Calculated properties

PBEsol predicts that Mg4Sc4ZnCu (space group Cmmm) has a V/N of 20.6 A^3/atom.
PBEsol gives Rb4Li2BiSb (space group Amm2) (uniaxial [001] strain of +3%) a V/N of 39.6 A^3/atom.
r2SCAN predicts that YLuAl2 (space group P4/mmm) has a V/N of 22.4 A^3/atom.
HSE03 gives Cu2SiO4 (space group I-42d) (+0.8% isotropic strain within the (001) plane) a V/N of 11.3 A^3/atom.
PET-OMAD-S (machine-learned potential) predicts that BaMgS2 (space group Pnma) has a V/N of 25.4 A^3/atom.
PBEsol gives WMoRu2 (space group Pmmm) a V/N of 14.5 A^3/atom.
PBEsol predicts that YInCu (space group I4mm) has a V/N of 20.4 A^3/atom.
LAK predicts that Rh4Sn3Pb5 (space group P-43m) has a V/N of 24.9 A^3/atom.